First-principles data

At the hybrid DFT (HSE06) level, the P-Hf pair (P_Si–Hf_Si) in β-silicon nitride (charge 0, spin 1/2, about C1 symmetry, nucleus: Si with 4 N at 1.68 to 1.76 Å, 2.93 Å from the atom with the most spin) (remark: this charge is never the stable one; the isotropic part lacks core polarization) shows a ²⁹Si Fermi contact term of -0.03 MHz and an anisotropic ²⁹Si hyperfine constant b (A∥ = a + 2b) of -3.45 MHz. According to r2SCAN+rVV10//rev-vdW-DF2, the sublimation 1/4 Zn4(C7H14NO2)4(Me)4(s) → ZnC8H17NO2(g) (C7H14NO2 has SMILES CC(C)N(C(=O)[O-])C(C)C) (molecular crystal, space group P41, 4 formula units per primitive cell) (remark: the same calculation in rev-vdW-DF2 missed its lab check on differences between like compounds) has an energy of sublimation in the static-lattice approximation of 148.3 kJ mol⁻¹ and a ΔH_sub(298 K) estimated as ΔE_static − 2RT of 143.3 kJ mol⁻¹. At the DD-PBE0 on HSE06 geometries level, a Co interstitial (Co_i) in gallium arsenide (charge +1, spin 1, about Td symmetry, nucleus: Co with 4 Ga at 2.57 Å and 6 As at 2.83 Å, part of the defect and with the most spin) shows an integrated spin magnetization in the atom's Voronoi volume of 1.785 electrons. At the RPBE at r2SCAN's lattice level, the Fe-F pair (Fe_Ga–F_N) in gallium nitride (charge +1, Cs symmetry, atom: the defect's F, with 3 Ga as neighbours) shows an ω_E (stiffest axis, all other atoms clamped) of 292 cm^-1.